DFT results

Q: What does r²SCAN ΔSCF on r²SCAN+rVV10 geometries give for a C atom (in CH3; bonded to 3 H, and to Si of the surface) of reacted GaMe3 (split into C2H6Ga (on Si) and CH3 (on Si)) on bare Si(100) slab with p(2×2) dimer buckling (θ = 0.85 nm⁻²) (remark: not checked against measurements; other products may be lower)?
A: The C 1s BE shift relative to C coordinated to 3 H and one Ga in trimethylgallium (TMG) vapor is -0.71 eV, the initial-state part of the C 1s shift (relative to C bonded to 3 H and Ga in gaseous GaMe3) is 1.10 eV and the final-state (screening) part of the C 1s shift (relative to C bonded to 3 H and Ga in gaseous GaMe3) is -1.81 eV.

Task: estimate the HSE06 ΔSCF on r²SCAN+rVV10 geometries result for a C atom (bonded to 3 H and Ga; C-Ga 2.01 Å) of intact adsorbed GaMe3 on bare amorphous InGaZnO4 (coverage 0.86 per nm²) (remark: not checked against measurements; one small patch, and a learned potential made the glass; at best metastable, as a reacted form is lower).
Answer: C 1s BE shift relative to C coordinated to 3 H and one Ga in trimethylgallium (TMG) vapor -0.28 eV

Task: estimate the HSE06 ΔSCF on r²SCAN+rVV10 geometries result for a C atom (bonded to 3 H and O; one of 4 alike) of intact adsorbed Sn(OMe)4 on α-cristobalite SiO2(101) with 4.9 single silanols per nm² (coverage 0.61 per nm²) (remark: not checked against measurements).
Answer: core-level C 1s binding-energy shift (relative to C bonded to 3 H and O in gaseous Sn(OMe)4) -0.54 eV

Q: What does r²SCAN ΔSCF on r²SCAN+rVV10 geometries give for a C atom (in C4H10Al; bonded to 3 H and C; 3.3 Å above the adsorbate-free surface's top heavy atom) of reacted AlEt3 (split into C4H10Al (on Mo) and C2H5 (on Mo)) on clean Mo(110) (θ = 0.89 nm⁻²) (remark: not checked against measurements; other products may be lower)?
A: The core-level C 1s binding-energy shift (relative to C bonded to 3 H and C in gaseous AlEt3, after adding the adsorbate-free surface's work function) is -1.11 eV, the initial-state part of the C 1s shift (relative to C bonded to 3 H and C in gaseous AlEt3, after adding the adsorbate-free surface's work function) is 1.27 eV and the final-state (screening) part of the C 1s shift (relative to C bonded to 3 H and C in gaseous AlEt3, after adding the adsorbate-free surface's work function) is -2.38 eV.

Task: estimate the PBEsol ΔSCF on r²SCAN+rVV10 geometries result for a C atom (in C6H6N; bonded to H and 2 C, and to Ru of the surface; C-C 1.43 to 1.44 Å, C-surface Ru 2.17 Å; one of 3 alike) of the adsorbed product of the step aniline → NHPh* + H* (aniline dissociates at a bond to H) on clean Ru(0001) (θ = 0.99 nm⁻²) (remark: not checked against measurements; the product may have lower forms).
Answer: work-function-corrected C 1s binding-energy shift (φ of the adsorbate-free surface added) relative to C bonded to H and 2 C in the free aniline molecule, with bonds of 1.39 and 1.40 Å to heavy atoms -0.50 eV

Task: estimate the r²SCAN ΔSCF on r²SCAN+rVV10 geometries result for a C atom (bonded to 2 H and 2 C) of intact adsorbed (3-aminopropyl)triethoxysilane on hydroxylated m-HfO2(-111) with terminal and bridging OH coverages of 2.3 and 2.3 nm⁻² (θ = 0.76 nm⁻²) (remark: not checked against measurements; partly dissociated, with a bond stretched by over 18%; a bond of the surface opens).
Answer: core-level C 1s binding-energy shift (relative to C bonded to 2 H and 2 C in gaseous APTES) -0.39 eV, initial-state part of the C 1s shift (relative to C bonded to 2 H and 2 C in gaseous APTES) 0.70 eV and final-state (screening) part of the C 1s shift (relative to C bonded to 2 H and 2 C in gaseous APTES) -1.09 eV

Q: What does PBEsol ΔSCF on r²SCAN+rVV10 geometries give for a C atom (in C9H24HfN3; bonded to 3 H and C; one of 3 alike) of the adsorbed product of the step O-H* + Hf(NEtMe)4 → O-Hf(NEtMe)3* + HNEtMe on OH-terminated m-ZrO2(-111) (4.5 bridging OH nm⁻²) (θ = 0.75 nm⁻²) (remark: not checked against measurements; the product may have lower forms)?
A: The C 1s XPS chemical shift with respect to C bonded to 3 H and one C in gaseous tetrakis(ethylmethylamido)hafnium is -0.55 eV.

Q: What does r²SCAN ΔSCF on r²SCAN+rVV10 geometries give for a C atom (in C8H10O2Ru; bonded to 2 H, C and Ru; one of 2 alike) of the adsorbed product of the step Ru(dmbd)(CO)3 → Ru(dmbd)(CO)2* + CO (dmbd = 2,3-dimethylbutadiene) on hydroxylated alpha-phase Al2O3 (0001) with 15.3 × 10¹⁴ bridging OH groups per cm² (θ = 0.73 nm⁻²) (remark: not checked against measurements; the product may have lower forms)?
A: The core-level C 1s binding-energy shift (relative to C bonded to 2 H, C and Ru in gaseous Ru(dmbd)(CO)3) is -1.41 eV, the initial-state part of the C 1s shift (relative to C bonded to 2 H, C and Ru in gaseous Ru(dmbd)(CO)3) is -0.62 eV and the final-state (screening) part of the C 1s shift (relative to C bonded to 2 H, C and Ru in gaseous Ru(dmbd)(CO)3) is -0.79 eV.

Q: What does RPBE ΔSCF on r²SCAN+rVV10 geometries give for a C atom (in C4H10AlO; bonded to 3 H and Al) of reacted AlMe2(OiPr) (split into C4H10AlO (on Co and Si) and CH3 (on Si)) on clean Si-Co-Si trilayer-terminated CoSi2(111) (θ = 0.91 nm⁻²) (remark: not checked against measurements; other products may be lower)?
A: The C 1s BE shift referenced to C with 3 H and one Al as bonded neighbours in Me2Al(OiPr) vapour, after addition of the adsorbate-free substrate's work function is -0.70 eV.

Task: estimate the RPBE ΔSCF on r²SCAN+rVV10 geometries result for a C atom (bonded to 3 H and N; C-N 1.46 Å) of intact adsorbed SiMe3(NMe2) on (111) surface of iridium with 25% of its fcc hollows occupied by oxygen in a 2×2 superstructure (θ = 0.98 nm⁻²) (remark: not checked against measurements; at best metastable, as a reacted form is lower).
Answer: C 1s core-level shift vs. C bound to 3 H and N in gas-phase DMATMS after adding the work function of the adsorbate-free surface -0.25 eV

Task: estimate the PBEsol ΔSCF on r²SCAN+rVV10 geometries result for a C atom (in C10H14IrO4; bonded to 3 H and C; one of 4 alike) of the adsorbed product of the step N-H* + Ir(acac)3 → N-Ir(acac)2* + Hacac on β-Si3N4(0001) (6.0 NH2/nm², 6.0 NH/nm²) (θ = 0.67 nm⁻²) (remark: not checked against measurements; the product may have lower forms).
Answer: core-level C 1s binding-energy shift (relative to C bonded to 3 H and C in gaseous Ir(acac)3) -0.57 eV